crystal  symmetry  theory  volume [Å³ per atom]
Ga6As4PSb  P1  GFN1-xTB (tight binding)  26